r2SCAN on r2SCAN+rVV10 geometries gives an N atom (in C8H25MoN4; bonded to 2 C and Mo; one of 3 alike) of reacted Mo(NMe2)4 (turned into C8H25MoN4 (with H from the slab, on O)) on amorphous SiO2 with 4.1 OH per nm² (coverage 0.69 per nm²) (remark: one small patch, and a learned potential made the glass; the surface is metastable, as it has a lower form; other products may be lower) a N Bader charge (ground state) of -1.14 e, a final-state Bader charge of N, including the core-hole charge of -1.15 e, a gain in QTAIM electron population of the adsorbate due to the core hole (exaggerates the charge transfer) of 0.10 and a difference between the highest and lowest initial-state N 1s shifts of like atoms of 0.29 eV.
r2SCAN on r2SCAN+rVV10 geometries gives a surface N atom (bonded to 2 H and Si, and to Ir of the adsorbate; 0.3 Å above the adsorbate-free surface's top heavy atom) beside the adsorbed product of the step N-H* + Ir(acac)3 → N-Ir(acac)2* + Hacac on (0001) face of beta-Si$_3$N$_4$ bearing 6.0 NH$_2$ and 6.0 NH species per square nanometre (coverage 0.67 × 10¹⁴ cm⁻²) (remark: the product may have lower forms) a N Bader charge (ground state) of -1.46 e and a final-state Bader charge of N, including the core-hole charge of -1.37 e.